First-principles data

We ran r2SCAN with semicore states on a Ga atom (bonded to 5 O at 1.84 to 2.13 Å) in underdense amorphous InGaZnO4 of density 5.24 g/cm³ (defect-free, quenched sample 5) (remark: such values missed their lab check; a learned potential made the glass) and found that its ⁷¹Ga quadrupole coupling constant (C_Q) is 11.7 MHz.